DFT results

Q: What does DFT (PBEsol) give for K2InBiI6 (space group R3)?
A: The average electron effective mass is 0.27 m_0.

Task: estimate the HLE17 result for monoclinic C12H30I4N2 (space group C2/m, No. 12) (under 1.5 GPa) (remark: doubtful).
Answer: average electron effective mass 3.36 m_0

Q: What does DFT (PBEsol) give for BiNbO4 (space group Cmc21) (+1% uniaxial strain along [100])?
A: The average electron effective mass is 0.76 m_0.

Task: estimate the DFT (PBEsol) result for trigonal Al3As6Ga2In (space group P3m1, No. 156) ([11-20] axis strained by +1.6%, remaining dimensions unchanged).
Answer: average electron effective mass 0.07 m_0